Simulation summary

| Crystal | Symmetry | Case | Theory | Remark | Result |
|---|---|---|---|---|---|
| CdAl₂Te₄ | I422, no. 97 | - | PBEsol | - | frequency of the lowest Γ-point optical mode (negative values denote imaginary frequencies) -53.33 cm^-1 |
| Pb₂HfSnO₆ | Imm2, no. 44 | - | PBEsol+U | - | hole effective mass (harmonic mean over directions) 1.602 m_0 |
| ordered Be₂Zn₀.₅Cd₀.₅Se₃ | P1, no. 1 | - | HSE06 | - | formation enthalpy -0.9 eV atom⁻¹ |
| InBSb2 | P-4m2 | - | vdW-DF-cx | - | density of electronic states g(E) within roughly 0.2 eV on either side of the Fermi level 0.108 states/eV per atom |
| TaNbCu3Ag3 | P4mm | - | HSE06 | - | formation enthalpy 0.3 eV atom⁻¹ |
| Cs₃Rb₃Cl₂Br₄ | C2, no. 5 | - | optB88-vdW | doubtful | hole effective mass (harmonic mean over directions) 1.756 m_0 |
| Ta₂WO₈ | Cm, no. 8 | +0.75% equibiaxial strain in (001) | HSE06 | - | frequency of the lowest Γ-point optical mode (negative values denote imaginary frequencies) -257.1 cm^-1 |
| B1 CdO | - | -2.4% strain along the [001] axis, no transverse cell relaxation | PBEsol | - | frequency of the lowest Γ-point optical mode (negative values denote imaginary frequencies) 249.2 cm^-1 |
| RbAgNa₂SeS | Imm2, no. 44 | - | r2SCAN | - | volume 26 A^3/atom |
| ZrVAl2 | I4/mmm | - | PET-MAD-S 1.6 (machine-learned potential) | - | volume 17 A^3/atom |
| Ga₂BiSb | P4̄m2, no. 115 | - | r2SCAN | - | crystal density 6.422 g/cm³; average nearest-neighbour interatomic distance 2.689 Å; avg. distance from Sb to its 4 NNs 2.676 Å; avg. distance from Bi to its 4 NNs 2.730 Å |
| CaRuCuSi₂ | I4̄m2, no. 119 | - | HSE06 | - | formation enthalpy -0.5 eV atom⁻¹ |